Q: What does DFT-r2SCAN give for BiPtTe (P213) (remark: without dispersion, so weakly bound layers or chains may lie too far apart)?
A: The unit-cell edge length a is 6.724 Å.

Task: estimate the RPBE//rev-vdW-DF2 result for the loss of one H atom from adsorbed CHC(C)OH to the Rh(211) surface, leaving CHC(C)O* and H*.
Answer: transition-state energy relative to the adsorbed reactant 0.79 eV